{"compound": "TiV2C2", "space_group": "R-3m", "method": "DFT-PBEsol", "DOS within ~0.2 eV of E_F [states/eV per atom]": 0.357, "Hill shear modulus [GPa]": 141.3, "Young's modulus (Voigt–Reuss–Hill average) [GPa]": 354.1, "elastic constant C11 [GPa]": 459.6, "elastic constant C12 [GPa]": 119.9, "elastic constant C13 [GPa]": 130.9}
{"compound": "Al4Se3S2", "space_group": "C2/m", "method": "DFT (LDA)", "DOS within ~0.2 eV of E_F [states/eV per atom]": 0.221}
{"compound": "AlFeMnW", "space_group": "F-43m", "method": "DFT-PBEsol", "DOS within ~0.2 eV of E_F [states/eV per atom]": 0.260, "mean magnitude of the group velocity on the Fermi surface [10⁵ m/s]": 2.208, "Hill shear modulus [GPa]": 150.6, "Young's modulus (Voigt–Reuss–Hill average) [GPa]": 379.8, "elastic constant C11 [GPa]": 461.6, "elastic constant C12 [GPa]": 166.3}
{"compound": "V2B3", "space_group": "Cmcm", "system": "(001) in-plane biaxial strain of +2%", "method": "DFT-HSE06", "DOS within ~0.2 eV of E_F [states/eV per atom]": 0.306, "strain energy [meV atom⁻¹]": 14.27, "average in-plane stress (σ_xx + σ_yy)/2 (tensile > 0) [GPa]": 13.59}
{"compound": "Mg4IrCu", "space_group": "I422", "system": "at 7.5 GPa", "method": "AM05", "DOS within ~0.2 eV of E_F [states/eV per atom]": 0.217}
{"compound": "Pt", "space_group": "Fm-3m", "system": "-0.5% biaxial strain in the (110) plane", "measured": "unstrained Pt (fcc, Fm-3m): plasma energy = 5.15 eV (optical)", "method": "WC", "DOS within ~0.2 eV of E_F [states/eV per atom]": 1.771, "mean magnitude of the group velocity on the Fermi surface [10⁵ m/s]": 4.355, "intraband plasma frequency ω_p (isotropic average) [eV]": 8.826, "ρ_0λ averaged over transport directions [10⁻¹⁶ Ω m²]": 3.507, "strain energy [meV atom⁻¹]": 0.665, "average in-plane stress (σ_xx + σ_yy)/2 (tensile > 0) [GPa]": -1.658}
{"compound": "ordered Ti0.5Zr0.5B", "space_group": "Amm2", "system": "at the lattice parameters of TiTaB2", "method": "rev-vdW-DF2", "DOS within ~0.2 eV of E_F [states/eV per atom]": 0.676, "mean magnitude of the group velocity on the Fermi surface [10⁵ m/s]": 3.308}
{"compound": "Pd5Hf", "space_group": "Cmmm", "method": "mBEEF", "DOS within ~0.2 eV of E_F [states/eV per atom]": 0.425}
{"compound": "AuZr2Sc2", "space_group": "I4/mmm", "method": "DFT-r2SCAN", "DOS within ~0.2 eV of E_F [states/eV per atom]": 1.190, "intraband plasma frequency ω_p (isotropic average) [eV]": 3.763, "bare in-plane plasma frequency ω_p,ab [eV]": 3.941, "bare c-axis plasma frequency ω_p,c [eV]": 3.380, "ρ_0λ averaged over transport directions [10⁻¹⁶ Ω m²]": 11.22, "ρλ figure of merit for basal-plane transport [10⁻¹⁶ Ω m²]": 10.89}
{"compound": "TiNbSb", "space_group": "I4mm", "method": "DFT (LDA)", "DOS within ~0.2 eV of E_F [states/eV per atom]": 0.650, "mean magnitude of the group velocity on the Fermi surface [10⁵ m/s]": 3.575}
{"compound": "Al2Ag2La", "space_group": "I4/mmm", "system": "(110) in-plane biaxial strain of -1.5%", "method": "DFT-r2SCAN", "DOS within ~0.2 eV of E_F [states/eV per atom]": 0.531, "strain energy [meV atom⁻¹]": 3.352, "average in-plane stress (σ_xx + σ_yy)/2 (tensile > 0) [GPa]": -1.702}
{"compound": "IrTiSc", "space_group": "P-62m", "method": "WC", "DOS within ~0.2 eV of E_F [states/eV per atom]": 1.220}
{"compound": "W5Nb2", "space_group": "R-3m", "system": "(0001) in-plane biaxial strain of +0.5%", "method": "DFT-r2SCAN", "DOS within ~0.2 eV of E_F [states/eV per atom]": 0.371, "strain energy [meV atom⁻¹]": 0.994, "average in-plane stress (σ_xx + σ_yy)/2 (tensile > 0) [GPa]": 2.072}
{"compound": "AuTi3", "space_group": "P4/mmm", "system": "(001) in-plane biaxial strain of -1%", "method": "DFT-PBEsol", "DOS within ~0.2 eV of E_F [states/eV per atom]": 1.017, "mean magnitude of the group velocity on the Fermi surface [10⁵ m/s]": 2.060, "strain energy [meV atom⁻¹]": 0.933, "average in-plane stress (σ_xx + σ_yy)/2 (tensile > 0) [GPa]": -0.811}
{"compound": "Sc2SiTe", "space_group": "R-3m", "method": "WC", "DOS within ~0.2 eV of E_F [states/eV per atom]": 0.209, "mean magnitude of the group velocity on the Fermi surface [10⁵ m/s]": 5.576}
{"compound": "B2 AlRu", "space_group": "Pm-3m", "system": "(110) in-plane biaxial strain of -0.75%", "method": "r2SCAN+SOC", "DOS within ~0.2 eV of E_F [states/eV per atom]": 0.737, "mean magnitude of the group velocity on the Fermi surface [10⁵ m/s]": 5.815}
{"compound": "Ni2Re", "space_group": "Cmcm", "method": "DFT-PBEsol", "DOS within ~0.2 eV of E_F [states/eV per atom]": 0.745, "Hill shear modulus [GPa]": 117.8, "Young's modulus (Voigt–Reuss–Hill average) [GPa]": 312.4, "Poisson's ratio ν_H in the Hill approximation": 0.326, "polycrystalline longitudinal sound velocity [km s⁻¹]": 5.627, "v_t (polycrystal) [km s⁻¹]": 2.860}
{"compound": "AgYSi", "space_group": "P6_3mc", "system": "at the lattice parameters of YAgGe", "method": "MS-PBEl", "DOS within ~0.2 eV of E_F [states/eV per atom]": 0.148}
{"compound": "SnIn", "space_group": "P4/mmm", "system": "at 3 GPa", "method": "DFT-HSE06", "DOS within ~0.2 eV of E_F [states/eV per atom]": 0.427, "mean magnitude of the group velocity on the Fermi surface [10⁵ m/s]": 12.46}
{"compound": "Zn2CuLi", "space_group": "P6_3/mmc", "method": "DFT-r2SCAN", "DOS within ~0.2 eV of E_F [states/eV per atom]": 0.384}
{"compound": "Al2Y6C", "space_group": "Fm-3m", "method": "DFT-PBEsol", "DOS within ~0.2 eV of E_F [states/eV per atom]": 0.656, "Hill shear modulus [GPa]": 45.39, "Young's modulus (Voigt–Reuss–Hill average) [GPa]": 109.8, "elastic constant C11 [GPa]": 116.0, "elastic constant C12 [GPa]": 36.33, "elastic constant C44 [GPa]": 49.52}
{"compound": "Al4AgMg", "space_group": "C2/m", "system": "(001) in-plane biaxial strain of +2.4%", "method": "DFT (LDA)", "DOS within ~0.2 eV of E_F [states/eV per atom]": 0.369}
{"compound": "Mg3GaN", "space_group": "Pm-3m", "method": "DFT-HSE06", "DOS within ~0.2 eV of E_F [states/eV per atom]": 0.224}
{"compound": "Lu3AsS2", "space_group": "P-3m1", "method": "r2SCAN+SOC", "DOS within ~0.2 eV of E_F [states/eV per atom]": 0.334}
{"compound": "Hg2OS", "space_group": "Cm", "system": "on the lattice of Cd2OS", "method": "DFT-PBEsol", "DOS within ~0.2 eV of E_F [states/eV per atom]": 0.065}
{"compound": "AlPbP", "space_group": "P3m1", "method": "DFT-PBEsol", "DOS within ~0.2 eV of E_F [states/eV per atom]": 0.429}
{"compound": "RhPt3Zn4", "space_group": "P4/mmm", "system": "+1.5% shear strain between [100] and [001]", "method": "GAM", "DOS within ~0.2 eV of E_F [states/eV per atom]": 0.223, "strain energy [meV atom⁻¹]": 1.262, "τ [GPa]": 1.817}
{"compound": "tau-AlMn", "measured": "AlMn (τ, P4/mmm): ordered moment = 1.94 μB (for Mn)", "method": "HISS", "DOS within ~0.2 eV of E_F [states/eV per atom]": 0.313, "DOS spin polarization near E_F [%]": -8.03, "maximum site-projected spin moment [Bohr magnetons]": 4.342}
{"compound": "Mn3Ni", "space_group": "Pm-3m", "method": "r2SCAN+SOC", "remark": "doubtful: a missing or small moment may come from starting with too little spin, or none", "DOS within ~0.2 eV of E_F [states/eV per atom]": 1.211}
{"compound": "GaTi2Ge3", "space_group": "Amm2", "system": "under biaxial strain of +2.4% in the (001) plane, other dimensions fixed", "method": "DFT-HSE06", "remark": "doubtful: the k-mesh, or the interpolation on it, may be too coarse", "DOS within ~0.2 eV of E_F [states/eV per atom]": 0.262}
{"compound": "Mo4W3Ta", "space_group": "Pmmm", "system": "(100) in-plane biaxial strain of +0.75%", "method": "DFT-HSE06", "DOS within ~0.2 eV of E_F [states/eV per atom]": 0.413, "average in-plane stress (σ_xx + σ_yy)/2 (tensile > 0) [GPa]": 4.373}
{"compound": "Cu2Sn3Al", "space_group": "Fmm2", "system": "-3.6% strain applied along the [010] axis", "method": "DFT (LDA)", "DOS within ~0.2 eV of E_F [states/eV per atom]": 0.346, "strain energy [meV atom⁻¹]": 7.182, "σ (uniaxial, tension positive) [GPa]": -3.390}